Crystal, System, Theory, Remark, Log10 of the zero-point-corrected forward rate per second (at 125 °C), Log10 of the zero-point-corrected forward rate per second (at 400 °C), Log10 of the zero-point-corrected reverse rate per second (at 125 °C), Log10 of the zero-point-corrected reverse rate per second (at 400 °C)
SiO2 on Si(110), "Si dangling bond (backed by three Si, a centre of the Pb family) near the interface, 0.9 Å into the Si from interface 1, total charge 0, reaction: Si• + H2 → Si-H + H", r²SCAN+rVV10 + transition-state theory with a kT/h prefactor, "one path at one site in one model; the released atom ends up bonded, not free; the same calculation in HSE06 missed its lab check", 2.2, 6.8, 4.1, 7.9
Si DB with Si_2O backbonding near the HfSiO4/Si(001) interface, "0.6 Å into the Si from interface 2, the lower (001) face of Si against HfSiO4, total charge 0, reaction: Si• + H2 → Si-H + H", LC-ωPBE + transition-state theory with a kT/h prefactor, "one path at one site in one model; the released atom ends up bonded, not free; the same calculation in HSE06 missed its lab check", 0.7, 5.9, -6.0, 1.9